compound, symmetry, theory, remark, result
Na2PtVO4, C2/m, DFT (LDA), doubtful: it includes the strain energy of another functional's geometry, heat of formation -1.64 eV/atom
Ti3AlC, Pm-3m, DFT (PBEsol), -, V/N 14.2 Å3/atom